Computed values

## HfO2 in P42/nmc, (100) surface, 16.2 Å film
rev-vdW-DF2 results
electron affinity χ: 2.34 eV
expt.: HfO2 (phase not stated): electron affinity 2.5 eV

## 1T-TiS2 in P-3m1, neutral S vacancy, 27-atom cell
r2SCAN+D3(BJ) results
mean radial shift ⟨Δr⟩ of the defect's first neighbours (negative if inward): 0.313 Å
largest atomic shift in the host crystal: 0.313 Å

## W2Si3Ge in Amm2, (010) surface, 9.2 Å film
GGA-PBE results
remark: doubtful
density of electronic states g(E) within roughly 0.2 eV on either side of the Fermi level: 0.509 states/eV per atom

## Hf4N3 (11-20) surface in R3m, film 4.8 angstroms in thickness
GGA-PBE results
surface energy σ: 2.32 J m⁻²